compound & case & functional & remark & infrared intensity (per cell, summed over both in-plane directions) [km/mol] \\
\hline
(101)-oriented alpha-cristobalite SiO2 with 4.9 Q3 Si-OH surface sites per nm² & band of the Si-O stretch of O bonded to Ir and Si (mixed with the rock of CH2 bonded to two C; 2 modes per cell) at the reacting site after the step O-H* + Ir(EtCp)(cod) → O-Ir(cod)* + EtCpH (cod = 1,5-cyclooctadiene), A_cell = 1.6 nm² & PBEsol & not checked against measurements; another conformer than in r2SCAN+rVV10; the product may have lower forms; rough, from few k-points & 170 \\